Formula; Space group; Theory; Average volume per atom [Å^3/atom]
monoclinic CdCu2GeS2Te2; C2, #5; LDA; 22.8